W(110) (clean surface), reaction Hf(NMe2)4 → Hf(NMe2)3* + NMe2* (Hf(NMe2)4 = tetrakis(dimethylamido)hafnium) at a full inhibitor layer of chlorotrimethylsilane (bound by SiMe3Cl → SiC3H9* + Cl*; 2.0 per nm²), A = 1.48 nm², P = 10 Pa by transition-state theory on rev-vdW-DF2//r²SCAN+rVV10 (remark: not checked against measurements; a product has no bond to the surface, and might desorb; from a constrained structure, not a true saddle; the inhibitors move aside, over an unknown barrier; the product can fall back, so it assumes a further step that takes 1 s; the top may be a constrained point on the way into the layer; with estimated vibrations) -> log10 of the net rate per site in s⁻¹, ignoring competing reactions (150 °C) -9.4
bare TiN(100), reaction 2 CH3SO3* → C2H6SO3* + SO3* at a full inhibitor layer of methanesulfonic acid (bound by MeSO3H → CH3SO3* + ½ H2; 5.6 per nm²), 1.78 nm² cell by transition-state theory on rev-vdW-DF2//r²SCAN+rVV10 (remark: r2SCAN+rVV10 missed its lab check on layers' densities and losses; faster ways of decomposing weren't searched; other bonds change too; the product can fall back, so it assumes a further step that takes 1 s; the products may lie far above their lowest places; with estimated vibrations) -> log10 of the net rate per site in s⁻¹, ignoring competing reactions (150 °C) -22.5, log10 of the net rate per site in s⁻¹, ignoring competing reactions (250 °C) -18.1, log10 of the net rate per site in s⁻¹, ignoring competing reactions (350 °C) -15.2, log10 of the net rate per site in s⁻¹, ignoring competing reactions (450 °C) -13.0
amorphous HfO<sub>2</sub> with 6.7 OH/nm², reaction O-H* + HfCp(OMe)3 → O-Hf(OMe)3* + CpH (HfCp(OMe)3 = (cyclopentadienyl)trimethoxohafnium) at a full inhibitor layer of butanethiol (bound by BuSH + OH* → C4H9S* + H2O; 3.3 per nm²), less one molecule per cell,, A = 1.19 nm², P = 10 Pa by transition-state theory on ωB97M-V//r²SCAN+rVV10 (remark: not checked against measurements; one patch of a glass that a learned potential made; with estimated vibrations) -> log10 of the net rate per site in s⁻¹, ignoring competing reactions (150 °C) -8.4, log10 of the net rate per site in s⁻¹, ignoring competing reactions (250 °C) -5.9, log10 of the net rate per site in s⁻¹, ignoring competing reactions (350 °C) -6.1
amorphous SiO<sub>2</sub> with 4.1 OH/nm², GaCl3 adsorbed on a full inhibitor layer of (dimethylamino)trimethylsilane (bound by SiMe3(NMe2) + H* → SiC3H9* + C2H7N; 2.8 per nm²), 1.45 nm² supercell by HSE06-D3(BJ)//r²SCAN+rVV10 (remark: not checked against measurements; one patch of a glass that a learned potential made; the slab has a lower form) -> molecular adsorption energy (negative if bound) -0.76 eV
Ru(0001) (clean surface), reaction TaCl5 → TaCl4* + Cl* at a full inhibitor layer of (dimethylamino)trimethylsilane (bound by SiMe3(NMe2) → SiC5H14N* + ½ H2; 1.9 per nm²), less one molecule per cell,, 1.57 nm² supercell by rev-vdW-DF2//r²SCAN+rVV10 (remark: not checked against measurements) -> reaction energy (from the separated reactants to the adsorbed products) -3.69 eV
Cu(111) (clean surface), HfCl4 adsorbed on a full inhibitor layer of thiophene (bound by thiophene → C4H3S* + ½ H2; 4.7 per nm²), less one molecule per cell,, A = 1.48 nm², P = 10 Pa by transition-state theory on optB88-vdW//r²SCAN+rVV10 (remark: not checked against measurements; the inhibitors move aside, over an unknown barrier; with estimated vibrations) -> log10 of the equilibrium fractional coverage by the intact molecule, ignoring reactions (250 °C) -9.2